Calculated properties

Crystal; System; Functional; Remark; Energy of the heaped or upright form less the flat-lying form [eV]
a 5-atom Nb cluster on Pt(111); unreacted with the surface; RPBE; the same calculation in r2SCAN+rVV10 missed its lab check; 0.78
Pd_3 on O-terminated TiN(111), O filling every site of the next N layer; before reaction with the surface; r²SCAN+rVV10; "this method missed its lab check; an idealized termination"; 0.35
a 4-atom Re cluster on bare WC(0001), ending in W; unreacted with the surface; GGA-PBEsol; the same calculation in r2SCAN+rVV10 missed its lab check; 1.71
a 4-atom Sn cluster on β-Si3N4(10-10) with 4.5 NH2 and 4.5 NH per nm²; unreacted with the surface; GGA-PBEsol; "the same calculation in r2SCAN+rVV10 missed its lab check; may include a change of the surface itself; the flat form isn't level"; -0.15
6-atom Fe cluster on the Cu(100) surface; before reaction with the surface; r²SCAN+rVV10; "this method missed its lab check; rests on an intact structure that is metastable against reacting with the surface"; 0.17
monolayer MoTe2 with an adsorbed Ta_6 cluster; before reaction with the surface; r²SCAN+rVV10; "this method missed its lab check; the program warned about an electronic state; the flat form isn't level"; -3.23
Ta_3/SiO2(101) (α-cristobalite, 2.4 OSiMe3 nm⁻², 2.4 OH nm⁻²); before reaction with the surface; r²SCAN+rVV10; "this method missed its lab check; may include a change of the surface itself; an atom lies within the surface; rests on an intact structure that is metastable against reacting with the surface; the flat form may be barely stable, or a saddle; the flat form isn't level"; -0.31
In4 supported on 4H-SiC(0001) with one H bonded to every surface Si atom; before reaction with the surface; GGA-PBEsol; "the same calculation in r2SCAN+rVV10 missed its lab check; a larger cell may hold a lower, longer shape"; 0.41
niobium cluster (n = 3) on a bare GaN(10-10) substrate; before reaction with the surface; r²SCAN+rVV10; "this method missed its lab check; the flat form isn't level"; 1.50
monolayer MoS2 with an adsorbed Zn_3 cluster; before reaction with the surface; GGA-PBEsol; "the same calculation in r2SCAN+rVV10 missed its lab check; the heaped form may be barely stable, or a saddle"; 0.64
supported Zn_5 cluster on a graphene sheet; before reaction with the surface; GGA-PBEsol; "the same calculation in r2SCAN+rVV10 missed its lab check; a larger cell may hold a lower, longer shape"; -0.55
In5 adsorbed on single-layer 1T-PtSe2; before reaction with the surface; r²SCAN+rVV10; this method missed its lab check; 0.42